First-principles data

ZnInGaO4 (space group #160), arsenic substitutional on gallium, ordered structure, charge state +2, phonon-carrier scattering neglected, defect concentration 1×10²⁰ cm⁻³, directionally averaged / PBEsol (partly with r²SCAN force constants) + T-matrix and Boltzmann transport (remark: the same calculation in r2SCAN missed its lab check on dopants that give free carriers; the defect's scattering is probably a little low; the real, disordered material conducts heat much less well) / kL (T = 200 K): 34.9 W/m·K / kL (T = 400 K): 15.0 W/m·K / kL (T = 600 K): 9.52 W/m·K
amorphous SiO2 after drying, with 1.4 free OH/nm² and exposed, strained Si centers, C atom (in CH3O3S; bonded to 3 H and S) of reacted MeSO3H (split into CH3O3S (on Si) and H (on O)), 0.69 nm⁻² coverage / r²SCAN ΔSCF on r²SCAN+rVV10 geometries (remark: its lab check passed, but had no case like this; one small patch, and a learned potential made the glass; the surface is metastable, as it has a lower form; other products may be lower) / binding energy Eb of the carbon 1s level with respect to the vacuum level of the surface without adsorbates (calibrated to one measured line): 292.21 eV